DFT results

crystal; system; method; remark; mean cation Bader charge Q_B in cation layer 7 from the positively polarised surface [e]; mean cation Bader charge Q_B in cation layer 8 from the positively polarised surface [e]; mean cation Bader charge Q_B in cation layer 9 from the positively polarised surface [e]; mean cation Bader charge Q_B in cation layer 10 from the positively polarised surface [e]; mean cation Bader charge Q_B in cation layer 11 from the positively polarised surface [e]; mean cation Bader charge Q_B in cation layer 12 from the positively polarised surface [e]
isolated slab with 12 metal-atom layers built from bulk ferroelectric Pca21 Hf0.5Zr0.5O2 in the (001) orientation; polar along c, Hf and Zr ordered in alternate layers, positive face carrying 1 extra OH⁻ and negative face 1 extra H⁺ per 26 Å²; r2SCAN+rVV10; not checked against measurements; 2.67; 2.67; 2.67; 2.67; 2.67; 2.62